Simulation summary

a-InGaZnO4 (low density, 5.53 g/cc), 24 In atoms, quenched, defect-free, sample ID 8 / HSE06 on r²SCAN geometries (remark: such values missed their lab check, which had only other elements; a learned potential made the glass) / mean absolute ¹¹⁵In quadrupolar coupling constant C_Q over all sites: 221 MHz / average absolute nuclear quadrupole coupling constant (C_Q) of ¹¹⁵In for the 13 sites with 5-fold oxygen coordination: 243 MHz / average absolute nuclear quadrupole coupling constant (C_Q) of ¹¹⁵In for the 10 sites with 6-fold oxygen coordination: 198 MHz